Computed values

Q: What does DFT-r2SCAN give for the (010) surface of CuMnBiSe3 (P21/m) (3.9 Å film) (remark: not the ground state)?
A: The mean distance to the nearest neighbour is 2.486 Å, the distance between the film's outermost nuclei is 3.069 Å and the shortest distance between two atoms is 2.359 Å.

Task: estimate the DFT-r2SCAN result for the (110) face of Ti2RuNiSb2 (I-42d) (6.3 Å film).
Answer: mean distance to the nearest neighbour 2.475 Å, distance between the film's outermost nuclei 4.781 Å and shortest distance between two atoms 2.370 Å

Q: What does DFT-r2SCAN give for the (110) face of CoNiCu3 (I4mm) (5.3 Å film)?
A: The mean distance to the nearest neighbour is 2.455 Å, the distance between the film's outermost nuclei is 3.508 Å and the shortest distance between two atoms is 2.408 Å.

Q: What does DFT-r2SCAN give for the (0001) face of YZr3 (P63/mmc) (7.8 Å film)?
A: The mean distance to the nearest neighbour is 3.122 Å, the distance between the film's outermost nuclei is 5.365 Å and the shortest distance between two atoms is 3.047 Å.

Q: What does DFT-r2SCAN give for the (100) surface of Ta4WC5 (C2/m) (13.5 Å film)?
A: The mean distance to the nearest neighbour is 2.121 Å, the distance between the film's outermost nuclei is 12.35 Å and the shortest distance between two atoms is 1.997 Å.

Q: What does HSE06+D3 give for a 2D slab of ZrSn2S6 (P-31m) (2 layers)?
A: The mean distance to the nearest neighbour is 2.557 Å, the height between the outermost atoms is 9.074 Å and the mean spacing of the layers is 6.172 Å.

Q: What does DFT-r2SCAN give for the (001) face of Pd2In (Pnma) (8.2 Å film)?
A: The mean distance to the nearest neighbour is 2.705 Å, the distance between the film's outermost nuclei is 6.735 Å and the shortest distance between two atoms is 2.607 Å.

Q: What does DFT-r2SCAN give for the (110) surface of TiIr2In (P4/mmm) (10.5 Å film)?
A: The mean distance to the nearest neighbour is 2.641 Å, the distance between the film's outermost nuclei is 9.232 Å and the shortest distance between two atoms is 2.499 Å.

Task: estimate the DFT-HSE06 result for the (010) face of ZnVO3 (Cmcm) (15.2 Å film).
Answer: mean distance to the nearest neighbour 1.807 Å, distance between the film's outermost nuclei 14.82 Å and shortest distance between two atoms 1.569 Å

Q: What does DFT-PBEsol give for the (110) face of Ti2FeIr (Fm-3m) (4.3 Å film)?
A: The mean distance to the nearest neighbour is 2.416 Å, the distance between the film's outermost nuclei is 2.123 Å and the shortest distance between two atoms is 2.384 Å.

Task: estimate the DFT-r2SCAN result for the (11-20) surface of AgGaTe2 (R3m) (11.1 Å film).
Answer: mean distance to the nearest neighbour 2.617 Å, distance between the film's outermost nuclei 10.23 Å and shortest distance between two atoms 2.508 Å

Q: What does r2SCAN+D3(BJ) give for a sheet of InSbTe3 (P2/m) (1 layer)?
A: The mean distance to the nearest neighbour is 2.961 Å, the height between the outermost atoms is 7.252 Å, the lattice constant a is 4.236 Å and the lattice constant b is 7.330 Å.

Task: estimate the DFT-r2SCAN result for the (010) surface of Au2Sn2Sb (Cmc21) (12.6 Å film).
Answer: mean distance to the nearest neighbour 2.736 Å, distance between the film's outermost nuclei 11.48 Å and shortest distance between two atoms 2.684 Å

Q: What does DFT-HSE06 give for the (11-20) face of BaTiF6 (barium fluorotitanate) (R-3m) (7.4 Å film)?
A: The mean distance to the nearest neighbour is 1.970 Å, the distance between the film's outermost nuclei is 6.403 Å and the shortest distance between two atoms is 1.811 Å.

Q: What does DFT-r2SCAN give for the (0001) face of In2Se (diindium selenide) (P63/mmc) (11.3 Å film)?
A: The mean distance to the nearest neighbour is 2.976 Å, the distance between the film's outermost nuclei is 9.322 Å and the shortest distance between two atoms is 2.958 Å.

Q: What does DFT-r2SCAN give for the (11-20) face of MoGeO2 (R-3m) (5.6 Å film)?
A: The mean distance to the nearest neighbour is 2.026 Å, the distance between the film's outermost nuclei is 4.237 Å and the shortest distance between two atoms is 1.967 Å.

Q: What does DFT-PBEsol give for the (10-11) face of Ag2ZrCl6 (R-3) (10.9 Å film)?
A: The mean distance to the nearest neighbour is 2.470 Å, the distance between the film's outermost nuclei is 9.539 Å and the shortest distance between two atoms is 2.412 Å.

Task: estimate the DFT-r2SCAN result for the (001) surface of Hf2N (Pnnm) (6.4 Å film).
Answer: mean distance to the nearest neighbour 2.133 Å, distance between the film's outermost nuclei 4.658 Å and shortest distance between two atoms 2.042 Å

Task: estimate the DFT-PBEsol result for a slab model of the (100) surface of CuAl8 (about 8 Å thick ({110} on the underlying cubic axes), with Ti for the outermost Al).
Answer: mean distance to the nearest neighbour 2.577 Å, height between the outermost atoms 6.929 Å and distance from a replaced site to the nearest atom of the rest of the film 2.653 Å

Q: What does DFT-r2SCAN give for the (11-20) face of TaNiGa (P-6m2) (4.1 Å film)?
A: The mean distance to the nearest neighbour is 2.529 Å, the distance between the film's outermost nuclei is 2.806 Å and the shortest distance between two atoms is 2.525 Å.

Task: estimate the DFT-r2SCAN result for the (10-11) face of Ni2AuSn2Sb2 (R-3m) (11.0 Å film).
Answer: mean distance to the nearest neighbour 2.620 Å, distance between the film's outermost nuclei 9.815 Å and shortest distance between two atoms 2.530 Å

Task: estimate the DFT-PBEsol result for a slab model of the (0001) surface of Nb4W3 (about 13 Å thick ({111} on the underlying cubic axes), with V for the outermost W).
Answer: mean distance to the nearest neighbour 2.653 Å, height between the outermost atoms 11.30 Å and distance from a replaced site to the nearest atom of the rest of the film 2.440 Å

Q: What does DFT-r2SCAN give for the (10-10) face of Pd3Au3Ga2 (P-62m) (6.1 Å film)?
A: The mean distance to the nearest neighbour is 2.589 Å, the distance between the film's outermost nuclei is 4.627 Å and the shortest distance between two atoms is 2.488 Å.

Q: What does DFT-PBEsol give for the (001) face of PdPS (palladium phosphide sulfide) (P213) (11.6 Å film)?
A: The mean distance to the nearest neighbour is 2.203 Å, the distance between the film's outermost nuclei is 9.949 Å and the shortest distance between two atoms is 2.107 Å.